DFT results

crystal & space group & system & method & result \\
\hline
HgCdSTe & Cm, no. 8 & +2.4% shear deformation between [010] and [001] & PBEsol & energy relative to the unstrained cell 0.837 meV/atom; shear stress 0.379 GPa \\
Ir$_{2}$MoTi$_{3}$ & Cmmm, no. 65 & -0.5% (001) biaxial strain & MACE-MPA-0 (machine-learned potential) & energy relative to the unstrained cell 0.716 meV/atom; mean in-plane stress, positive in tension -1.518 GPa \\